Task: estimate the r2SCAN+rVV10 result for the reaction PH2C(CH3)3(g) → PHC(CH3)3* + H* (dissociative adsorption; PHC(CH3)3 goes to the Si rest atom and H to the Si adatom) at an adatom and the nearest rest atom (bare Si and bare Si) on clean Si(111)-2x2, adatom model (surface cell area 1.54 nm²) (remark: this method missed its lab check on barriers; the path was followed in a higher electronic state).
Answer: transition-state energy (relative to the separated reactants) -0.89 eV and reverse barrier 1.20 eV

Task: estimate the PBE0-D3(BJ) on r2SCAN+rVV10 geometries result for the reaction Si-C + H2S → Si-SH + H-C of one molecule with one Si-C bond in amorphous silicon oxycarbide with 9% C and no H (modelled as Si42C10O64) (at one 1.93 Å bond picked as typical, with the attacked Si bonded to 2 O and 2 C, and the leaving C to 4 Si at angles of 108°, 111° and 127° to the bond) (remark: barely checked against measurements; the glass is a bond-switching model; probably about 0.2 eV too low, to judge by coupled cluster on molecules).
Answer: transition-state energy (relative to the free gas and the empty glass) 2.81 eV and activation barrier (from the molecule's lowest state beside the bond) 3.29 eV